Computed values

We ran r²SCAN on a W$_{\mathrm{i}}$ center in monoclinic Al$_7$ScN$_8$ in Cm (alloy with ordered site occupancies) and found that its distance from the W atom to its nearest neighbour, N (charge -1) is 2.05 Å and its distance from the W atom to its nearest neighbour, N (charge -2) is 2.08 Å.